We ran r²SCAN+rVV10 on C11H12ClO4P in P-1, No. 2 and found that its average Bader volume per C atom is 10.0 Å^3, its average Bader volume per H atom is 6.3 Å^3, its average Bader volume per P atom is 3.8 Å^3, its average Bader volume per O atom is 15.6 Å^3 and its average Bader volume per Cl atom is 29.6 Å^3.